{"compound": "ScHCl2", "space_group": "P63/mmc", "method": "a fit to the RPA's screening (on r2SCAN's bands)", "inverse screening radius [Å⁻¹]": 1.34}
{"compound": "delafossite LuAgO₂", "method": "a fit to the RPA's screening (on r2SCAN's bands)", "inverse screening radius [Å⁻¹]": 1.38}
{"compound": "KBiGeS₄", "space_group": "P2₁/c", "method": "a fit to the RPA's screening (on r2SCAN's bands)", "inverse screening radius [Å⁻¹]": 1.20}
{"compound": "LuCl₃", "space_group": "R3̄", "method": "a fit to the RPA's screening (on r2SCAN's bands)", "inverse screening radius [Å⁻¹]": 1.27}
{"compound": "Tl₃ZnBr₅", "space_group": "I4/mcm", "method": "a fit to the RPA's screening (on r2SCAN's bands)", "inverse screening radius [Å⁻¹]": 1.17}
{"compound": "Li₂SnSe₃", "space_group": "Imm2", "method": "a fit to the RPA's screening (on r2SCAN's bands)", "inverse screening radius [Å⁻¹]": 1.13}
{"compound": "SrPbBr₄", "space_group": "P1̄", "method": "a fit to the RPA's screening (on r2SCAN's bands)", "inverse screening radius [Å⁻¹]": 1.18}
{"compound": "Rb₂NaAsBr₆", "space_group": "Fm3̄m", "method": "a fit to the RPA's screening (on r2SCAN's bands)", "inverse screening radius [Å⁻¹]": 1.15}
{"compound": "TlCdBr₃", "space_group": "Cmcm", "method": "a fit to the RPA's screening (on r2SCAN's bands)", "inverse screening radius [Å⁻¹]": 1.20}
{"compound": "Zn3Te2S", "space_group": "I-4m2", "method": "a fit to the RPA's screening (on r2SCAN's bands)", "inverse screening radius [Å⁻¹]": 1.21}
{"compound": "BaCaPb", "space_group": "Pnma", "method": "a fit to the RPA's screening (on r2SCAN's bands)", "inverse screening radius [Å⁻¹]": 1.10}
{"compound": "SrAg₂SiS₄", "space_group": "I4̄2m", "method": "a fit to the RPA's screening (on r2SCAN's bands)", "inverse screening radius [Å⁻¹]": 1.29}
{"compound": "KTl₂BSe₃", "space_group": "P2₁/m", "method": "a fit to the RPA's screening (on r2SCAN's bands)", "inverse screening radius [Å⁻¹]": 1.15}
{"compound": "Pb₂ZnF₆", "space_group": "Fmm2", "method": "a fit to the RPA's screening (on r2SCAN's bands)", "inverse screening radius [Å⁻¹]": 1.35}
{"compound": "rock-salt PbSe", "method": "a fit to the RPA's screening (on r2SCAN's bands)", "inverse screening radius [Å⁻¹]": 1.19}
{"compound": "La₃SbTe₃", "space_group": "R3c", "method": "a fit to the RPA's screening (on r2SCAN's bands)", "inverse screening radius [Å⁻¹]": 1.25}
{"compound": "Rb₂GeSe₃", "space_group": "C2/m", "method": "a fit to the RPA's screening (on r2SCAN's bands)", "inverse screening radius [Å⁻¹]": 1.15}
{"compound": "CsSrH3", "space_group": "Pm-3m", "method": "a fit to the RPA's screening (on r2SCAN's bands)", "inverse screening radius [Å⁻¹]": 1.15}
{"compound": "BaCd(N₃)₄", "space_group": "I4̄2m", "method": "a fit to the RPA's screening (on r2SCAN's bands)", "inverse screening radius [Å⁻¹]": 1.13}
{"compound": "CdGeN₂", "space_group": "I4̄2d", "method": "a fit to the RPA's screening (on r2SCAN's bands)", "inverse screening radius [Å⁻¹]": 1.42}
{"compound": "SrAgAs", "space_group": "P6₃/mmc", "method": "a fit to the RPA's screening (on r2SCAN's bands)", "inverse screening radius [Å⁻¹]": 1.24}
{"compound": "Zn2P2Se6", "space_group": "R-3", "method": "a fit to the RPA's screening (on r2SCAN's bands)", "inverse screening radius [Å⁻¹]": 1.22}
{"compound": "NaBC", "space_group": "R3m", "method": "a fit to the RPA's screening (on r2SCAN's bands)", "inverse screening radius [Å⁻¹]": 1.29}
{"compound": "KNaC₂", "space_group": "Pnma", "method": "a fit to the RPA's screening (on r2SCAN's bands)", "inverse screening radius [Å⁻¹]": 1.26}
{"compound": "Rb₂Be₃(CN₂)₄", "space_group": "C2", "method": "a fit to the RPA's screening (on r2SCAN's bands)", "inverse screening radius [Å⁻¹]": 1.31}
{"compound": "CsCl-type CsBr", "method": "a fit to the RPA's screening (on r2SCAN's bands)", "inverse screening radius [Å⁻¹]": 1.21}
{"compound": "CsCaCl₃", "space_group": "R3̄c", "method": "a fit to the RPA's screening (on r2SCAN's bands)", "inverse screening radius [Å⁻¹]": 1.26}
{"compound": "Ba₄CdZnP₄", "space_group": "I222", "method": "a fit to the RPA's screening (on r2SCAN's bands)", "inverse screening radius [Å⁻¹]": 1.20}
{"compound": "ZnO", "method": "a fit to the RPA's screening (on r2SCAN's bands)", "inverse screening radius [Å⁻¹]": 1.39}
{"compound": "rhombohedral AlF₃", "method": "a fit to the RPA's screening (on r2SCAN's bands)", "inverse screening radius [Å⁻¹]": 1.52}
{"compound": "As2P2Te", "space_group": "P212121", "method": "a fit to the RPA's screening (on r2SCAN's bands)", "inverse screening radius [Å⁻¹]": 1.15}
{"compound": "GaAlP₂", "space_group": "P4̄m2", "method": "a fit to the RPA's screening (on r2SCAN's bands)", "inverse screening radius [Å⁻¹]": 1.23}